Calculated properties

Q: What does DFT-HSE06 give for the Al_Ge–V_O center in α-quartz GeO2 (P3121, No. 152) (charge 0, spin 1/2, about C1 symmetry, nucleus: O with 2 Ge at 1.74 to 1.78 Å, 1.78 Å from the atom with the most spin) (remark: the sign means little, as η is near 1)?
A: The eQV_zz/h at the ¹⁷O nucleus is -6.69 MHz and the electric field gradient asymmetry parameter is 0.90.

Task: estimate the DFT-PBEsol result for an ordered substitutional alloy with Al occupying 1/16 of the Cu sites in Cu (Fm-3m, No. 225) (neutral Cu15Al cell with Im-3m symmetry, [110] tension, lateral contraction and shears free to relax).
Answer: true stress σ at a tensile strain of 1% 1.42 GPa, true stress σ at a tensile strain of 2.5% 3.11 GPa, true stress σ at a tensile strain of 5% 4.82 GPa, true stress σ at a tensile strain of 6.2% 5.18 GPa, true stress σ at a tensile strain of 6.9% 5.18 GPa and true stress σ at a tensile strain of 7.5% 5.23 GPa

Task: estimate the r2SCAN-D4/SMD//B3LYP-D4 result for the aqueous cleavage of the Si-Ge bond of Si(SiH3)2(OH)-GeH3 (a cluster model of SiGe) by HF2⁻ (3 further explicit waters, etchant at 1 mol/L, associative path) (remark: this method missed its lab check; no saddle was found, so a constrained structure stands in for it; in ωB97M-V/SMD it lies below a neighboring minimum, so is no barrier from that side).
Answer: Gibbs free energy change ΔG on going from the separated reactants to the second TS (Si–Ge scission) at 25 °C 38.6 kJ/mol

Task: estimate the harmonic transition-state theory on r2SCAN+rVV10//rev-vdW-DF2 result for the reaction MoCp2* + H* → Mo(Cp)* + CpH* on Si-terminated Mo3Si(110) (remark: the same calculation in rev-vdW-DF2 missed its lab check on barriers; an adsorbate's ring lies on the surface, and has nearly left its metal; the saddle is only one stage's, and another may be higher; DFT didn't follow the whole path).
Answer: log10 of the forward rate constant in s⁻¹ at 200 °C, per site at unit coverages 5.2, log10 of the forward rate constant in s⁻¹ at 300 °C, per site at unit coverages 6.7 and log10 of the forward rate constant in s⁻¹ at 400 °C, per site at unit coverages 7.8

Task: estimate the HISS result for the Au_Si–C_i center in diamond cubic Si (Fd-3m, No. 227) (net magnetization 0 μB (q = -1), 1 μB (q = -2)) (remark: the same atoms are lower as another defect; the spin is unsure; may be a broken-symmetry spin state; such values missed their lab check).
Answer: E_em^vert (e⁻ capture, initial q = -1) 0.06 eV, vertical absorption energy for exciting an electron from the defect at charge -2 to the conduction band 0.29 eV, vertical luminescence energy for valence-band hole capture, initial defect charge -2 1.14 eV and vertical optical ionization energy, hole to the valence band, initial charge state -1 1.36 eV

Q: What does RPBE//r2SCAN+rVV10 give for the reaction F* + SiMe3* → SiMe3F (ligand's removal by a reducing agent's fragment; following SiMe3F → SiMe3* + F*; the grafted Si is bonded to three Ru of the surface) on pristine Ru(0001) surface (surface supercell of 1.01 nm²) (remark: not checked against measurements)?
A: The reaction energy to the separated products is -1.23 eV.

Task: estimate the LC-ωPBE-D3(BJ)/SMD//B3LYP-D4 result for Si(OH)3–CH3 + HF (aqueous Si–C cleavage, low-k organosilicate cluster model) (2 additional explicit water molecules, 1 M etchant, associative mechanism) (remark: this method missed its lab check).
Answer: ΔG‡(25 °C, largest rise from reactants or any earlier minimum) 173.7 kJ/mol and per-bond log10 TST rate (rate in s⁻¹) for 1 M etchant at T = 25 °C -17.6

Q: What does r2SCAN with half a core hole give for an O atom (neighbours In at 2.05 Å (which has 6 O), In at 2.13 Å (6 O), In at 2.14 Å (6 O)) in In2O3 (amorphous) (quenched structure 6, no defects, broadening of 1 eV, energy axis shifted so the ZnO peak matches experiment) (remark: not checked against measurements; a learned potential made the glass)?
A: The O K-edge absorption cross section at the 1st of 3 peaks is 0.86 Mb, the peak absorption cross section at the oxygen K edge (2nd peak out of 3) is 1.01 Mb and the oxygen K-edge X-ray absorption cross section at peak 3 of 3 is 0.98 Mb.

Q: What does r2SCAN+rVV10 give for Ni single adatom on anatase TiO2 (101), no adsorbates (remark: this method missed its lab check on metal adatoms; one such structure, met by chance)?
A: The adsorption energy relative to the gas-phase atom after incorporation into or restructuring of the surface is -3.341 eV.

Task: estimate the PBEsol on r2SCAN geometries result for Y migration by the vacancy mechanism in RuTi (Pm-3m) (starting from Y on Ru's site and a vacancy of Ru, whose lowest pair has Y moved to Ti's site) (remark: not checked against measurements; a structure wasn't relaxed in its final electronic state; may not be converged with the cell's size; the host rearranges differently round the pair and the lone vacancy).
Answer: vacancy–solute binding energy, positive for attraction 1.01 eV

Task: estimate the optB86b-vdW on r2SCAN geometries result for vacancy-mediated cobalt diffusion in AlOs (Pm-3m, No. 221) (at an Al lattice site with a paired Al vacancy, rich limits bounded by the pure elements or by spontaneously forming vacancies, no competing compounds included) (remark: the same calculation in r2SCAN missed its lab check; an upper bound; diffusion in real samples may be far faster).
Answer: activation energy of diffusion with equilibrium vacancies, Os-rich 5.72 eV and activation energy of diffusion with equilibrium vacancies, Al-rich 6.45 eV

Q: What does ωB97M-V//ωB97X-D3(BJ) give for the gas-phase dissociation SeMe(tBu)⁻ (in loosely held pieces) → Se(tBu) + CH3⁻ (remark: not checked against measurements; the ion is at best metastable)?
A: The reaction energy for dissociation at 0 K is 2.09 eV.

Q: What does r2SCAN ΔSCF give for an O atom (bonded to 2 Al at 1.70 to 1.74 Å with an angle of 126°; 4.0 Å into the amorphous Al2O3 from the electrode's outer plane) in a stack of non-crystalline Al2O3 confined between the (001) faces of two TaN electrodes (remark: atoms' shifts narrowly missed their lab check; one small model of the interface; the stack has a lower, rebuilt form; the shift's zero is unsure by a few tenths of an eV)?
A: The O 1s core-level shift with respect to the mean binding energy in a-Al2O3 3–5.5 Å from the metal is -0.87 eV.

Q: What does r2SCAN on r2SCAN+rVV10 geometries give for reacted HCl (split into Cl (on Zn) and H (on O)) on fluorinated wurtzite ZnO(10-10) with 11.9 F per nm² (θ = 0.75 nm⁻²) (remark: the surface is metastable, as it has a lower form; other products may be lower)?
A: The change in the vacuum energy level from the adsorbate-free to the adsorbate-covered surface is -0.34 eV.

Task: estimate the DFT-HSE06 result for the O_C–S_C center in 4H-CSi (charge-state-specific ground-state geometry) (remark: not checked against measurements).
Answer: lowest diagonal component of the elastic dipole tensor in its principal axes, for charge state +2 and a Fermi level at the valence band edge (positive if it swells the crystal) 2.4 eV, elastic dipole tensor, middle principal component, q = +2, E_F at VBM, positive if the defect expands the lattice 11.6 eV and maximum eigenvalue of the elastic dipole tensor P_ij for q = +2 and E_F = E_VBM (positive = expansive) 31.5 eV

Q: What does r2SCAN+rVV10//rev-vdW-DF2 give for the decomposition of adsorbed cyclo[C(CO)CCHCHCH] to adsorbed cyclo[CCCHCHCH] and adsorbed CO on Pt(111) (remark: not checked against measurements)?
A: The ΔE_rxn (species adsorbed separately) is 0.04 eV.

Q: What does DFT-r2SCAN give for interstitial W in amorphous HfAl2O5 (charge state +5, averaged over the lowest-energy site in each cell) (remark: this method missed its lab check; a learned potential made the glass)?
A: The d_min(W–X), X = any neighbouring atom is 1.82 Å.

Q: What does binary-encounter-Bethe (BEB) theory on G0W0 levels//ωB97X-D3(BJ) give for gaseous AlHBr2 (name: dibromohydridoaluminium) (remark: not checked against measurements)?
A: The k_iz (Maxwellian, T_e = 2 eV) is 3.1e-16 m³/s, the k_iz (Maxwellian, T_e = 3 eV) is 2.9e-15 m³/s, the k_iz (Maxwellian, T_e = 5 eV) is 1.9e-14 m³/s and the k_iz (Maxwellian, T_e = 10 eV) is 9.4e-14 m³/s.

Task: estimate the optB88-vdW on rev-vdW-DF2 geometries result for an ordered monolayer of the silanetriol C7H10O3Si (O-H* + R-Si(OH)3 → O-Si(OH)2R* + H2O, R = benzyl) on (0001) face of beta-Si3N4 covered with 6.0 OH and 6.0 NH per nm² (remark: this kind of calculation missed its lab check; the silanes aren't cross-linked).
Answer: surface density that minimises the energy per molecule, of the two values 2 and 4 2.00 molecules/nm²

Task: estimate the r2SCAN+rVV10 result for a surface Co atom (bonded to 9 Co, and to Mg of the adsorbate; 0.1 Å below the adsorbate-free surface's top heavy atom; one of 3 alike) beside intact adsorbed MgCp2 on bare Co(0001) (coverage 1.19 per nm²) (remark: partly dissociated, with a bond stretched by over 18%; at best metastable, as a reacted form is lower).
Answer: d_min(Co–Co) 2.35 Å, d_max(Co–Co) 2.51 Å and r(Co_surf–Mg_ads) 2.60 Å

Task: estimate the PBEsol with a finer k-mesh on r2SCAN+rVV10 geometries result for a shorted capacitor of polar (Pca21) ZrO2 (001) between Rh(111) electrodes (8 cation planes thick, fcc Rh strained to fit the film, abrupt single-domain model, polarization counted from cubic fluorite) (remark: the same calculation in r2SCAN+rVV10 missed its lab check; includes any change in the interface's bonding).
Answer: change in electron Schottky barrier height on polarization reversal (P away from minus toward the electrode) -0.65 eV

Q: What does DFT-HSE06 give for the Mg_Al–N_O center in α-Al2O3 (R-3c, No. 167) (charge -1, spin 1/2, about C1 symmetry, nucleus: Al with 1 N at 1.88 Å and 5 O at 1.88 to 1.97 Å, 1.88 Å from the atom with the most spin) (remark: the isotropic part lacks core polarization)?
A: The a_iso(²⁷Al) is -26.3 MHz and the axial part b of the aluminum-27 hyperfine interaction (A∥ = A_iso + 2b) is 1.47 MHz.

Task: estimate the r2SCAN+rVV10 result for Ni on S's site in free-standing monolayer 1T-SnS2 (remark: the same atoms are lower as another defect; such values missed their lab check).
Answer: E(+1/+2) - E_VBM -0.33 eV, E_CBM - E(+1/+2) 2.29 eV, ε(+2/+1) − E_vac -7.45 eV, E(0/+1) - E_VBM 0.89 eV, E_CBM - E(0/+1) 1.07 eV and ε(+1/0) − E_vac -6.23 eV

Q: What does ωB97X-D3(BJ) give for the transition state of the gas-phase ligand exchange SnH2(CH3)2 + SiH4 → SnH3(CH3) + SiH3CH3 (singlet path)?
A: The magnitude of the imaginary vibrational frequency is 492 cm-1, the length of the additional Sn-Si bond between the two reactants is 2.87 Å, the MBO(Sn–Si) for the additional bond between reactants 1 and 2 is 0.31 and the Hirshfeld fragment charge (first reactant) is 0.09 e.